[PBE0-D3(BJ)//ωB97X-D3(BJ)] the gas-phase dissociative electron attachment e⁻ + SF3 → SF2 + F⁻ (remark: not checked against measurements): thermochemical threshold energy at 0 K = -0.62 eV
[r2SCAN-D4//ωB97X-D3(BJ)] the gas-phase dissociative electron attachment e⁻ + CH2FO → CH2F + O⁻, parent molecule: fluoromethoxy radical (remark: not checked against measurements): thermochemical threshold energy at 0 K = 2.98 eV
[r2SCAN-D4//ωB97X-D3(BJ)] O⁻ production by DEA to gas-phase W(O)H₂ with WH₂ as the neutral fragment (remark: not checked against measurements): thermochemical threshold energy at 0 K = 6.17 eV
[CCSD(T)//ωB97X-D3(BJ)] gas-phase dissociative ionization e⁻ + As(vinyl)2 → As(vinyl)⁺ + C2H3 + 2 e⁻ (remark: not checked against measurements): thermochemical threshold energy at 0 K = 11.34 eV
[CCSD(T)//ωB97X-D3(BJ)] gas-phase EI fragmentation pathway VO₂F + e⁻ → VOF + O⁺ + 2e⁻ (remark: not checked against measurements; a large triples correction): thermochemical threshold energy at 0 K = 19.43 eV
[ωB97M-V//ωB97X-D3(BJ)] gas-phase dissociative electron attachment e⁻ + SnMe3(OH) → SnMe2(OH) + CH3⁻ (remark: not checked against measurements): thermochemical threshold energy at 0 K = 2.88 eV
[r2SCAN-D4//ωB97X-D3(BJ)] gas-phase ion-pair formation e⁻ + InH2Me → InH2⁺ + CH3⁻ + e⁻ (remark: not checked against measurements): thermochemical threshold energy at 0 K = 9.39 eV
[CCSD(T)//ωB97X-D3(BJ)] the gas-phase dissociative electron attachment e⁻ + CBr3 → CBr2⁻ + Br (remark: not checked against measurements): thermochemical threshold energy at 0 K = 0.30 eV
[ωB97M-V//ωB97X-D3(BJ)] dipolar dissociation (DD) channel e⁻ + HfH₂F₂ → F⁻ + [HfH₂F]⁺ + e⁻ (gas phase) (remark: not checked against measurements): thermochemical threshold energy at 0 K = 11.34 eV
[B2GP-PLYP-D3(BJ)//ωB97X-D3(BJ)] gas-phase dissociative ionization e⁻ + SiH2(NMe2)2 → SiH2(NMe2) + NMe2⁺ + 2 e⁻ (remark: not checked against measurements; a ground state's spin is unsure; the ion is taken intact, though it has a lower isomer): thermochemical threshold energy at 0 K = 12.74 eV
[r2SCAN-D4//ωB97X-D3(BJ)] gas-phase dissociative electron attachment e⁻ + SiMe(OEt)2 → SiMe(OEt) + OEt⁻ (remark: not checked against measurements): thermochemical threshold energy at 0 K = 1.88 eV
[CCSD(T)//ωB97X-D3(BJ)] gas-phase dissociative ionization e⁻ + nBuOH → CH2CH2OH + C2H5⁺ + 2 e⁻, parent molecule: 1-butanol: thermochemical threshold energy at 0 K = 11.84 eV
[PBE0-D3(BJ)//ωB97X-D3(BJ)] GeF⁻ formation by electron attachment to gas-phase GeOF with loss of a neutral oxygen atom (remark: not checked against measurements): thermochemical threshold energy at 0 K = 2.93 eV
[B2GP-PLYP-D3(BJ)//ωB97X-D3(BJ)] gas-phase dissociative ionization e⁻ + SiF2(OMe) → SiF2 + OCH3⁺ (rearranged) + 2 e⁻ (remark: not checked against measurements): thermochemical threshold energy at 0 K = 10.09 eV
[B2GP-PLYP-D3(BJ)//ωB97X-D3(BJ)] gas-phase dissociative electron attachment e⁻ + BCl2(StBu) → BCl(StBu) + Cl⁻ (remark: not checked against measurements): thermochemical threshold energy at 0 K = 1.37 eV
[ωB97M-V//ωB97X-D3(BJ)] gas-phase dissociative ionization e⁻ + Hf(CH2Ph)Cl3 → HfCl3⁺ + CH2Ph + 2 e⁻ (remark: not checked against measurements): thermochemical threshold energy at 0 K = 10.83 eV
[r2SCAN-D4//ωB97X-D3(BJ)] Rh(PF₃)₃⁻ formation by electron attachment to gas-phase RhH(PF₃)₃ with loss of a neutral hydrogen atom (remark: not checked against measurements): thermochemical threshold energy at 0 K = -0.09 eV
[CCSD(T)//ωB97X-D3(BJ)] the gas-phase ion-pair formation e⁻ + Zr(OiPr) → Zr⁺ + OiPr⁻ + e⁻ (remark: not checked against measurements; an atom's spin-orbit lowering may be too small): thermochemical threshold energy at 0 K = 9.86 eV
[r2SCAN-D4//ωB97X-D3(BJ)] Br⁻ production by DEA to gas-phase BrCN with CN as the neutral fragment, parent molecule: cyanogen bromide (remark: not checked against measurements): thermochemical threshold energy at 0 K = 0.51 eV
[B2GP-PLYP-D3(BJ)//ωB97X-D3(BJ)] the gas-phase dissociative electron attachment e⁻ + InMe(NiPr2) → InMe + NiPr2⁻ (remark: not checked against measurements): thermochemical threshold energy at 0 K = 0.34 eV
[ωB97M-V//ωB97X-D3(BJ)] gas-phase ion-pair formation e⁻ + ZrCp(OH) → ZrCp⁺ + OH⁻ + e⁻ (remark: not checked against measurements): thermochemical threshold energy at 0 K = 9.32 eV
[ωB97M-V//ωB97X-D3(BJ)] gas-phase dissociative electron attachment e⁻ + SnMe2(NMe2) → SnMe2⁻ + NMe2 (remark: not checked against measurements): thermochemical threshold energy at 0 K = 0.83 eV
[PBE0-D3(BJ)//ωB97X-D3(BJ)] gas-phase dissociative electron attachment e⁻ + CH2(SiMe3)2 → (CH3)3SiCH2Si(CH2)(CH3)2⁻ + H, parent molecule: bis(trimethylsilyl)methane (remark: not checked against measurements): thermochemical threshold energy at 0 K = 3.24 eV
[CCSD(T)//ωB97X-D3(BJ)] gas-phase dissociative electron attachment e⁻ + CdMe → Cd + CH3⁻ (remark: not checked against measurements): thermochemical threshold energy at 0 K = 0.29 eV